Computed values

PBEsol gives AgGa (R-3m) a density of 8.888 g/cm³, a mean distance to the nearest neighbour of 2.790 Å, a lattice constant a of 2.942 Å, a lattice constant c of 13.28 Å and a mean distance from the Ag site to its 12 nearest neighbours of 2.866 Å.
r²SCAN gives Co6GeSi (Fm-3m) a density of 8.371 g/cm³, a mean distance to the nearest neighbour of 2.516 Å, a lattice constant a of 7.117 Å, a mean distance from Ge to its 12 nearest neighbours of 2.516 Å and a mean distance from Si to its 12 nearest neighbours of 2.516 Å.
HSE06 gives Cd4SSe3Te2Zn2 (C2) a density of 5.398 g/cm³, a mean distance to the nearest neighbour of 2.571 Å, a lattice constant a of 6.086 Å, a lattice constant b of 18.35 Å, a lattice constant c of 6.086 Å and a β of the conventional cell of 90.61 °.
PBEsol gives CuGa2Ni2RuTa2 (C222) a density of 12.00 g/cm³, a mean distance to the nearest neighbour of 2.606 Å, a lattice constant a of 5.594 Å, a lattice constant b of 6.906 Å, a lattice constant c of 5.612 Å and a mean distance from the Ta site to its 12 nearest neighbours of 2.686 Å.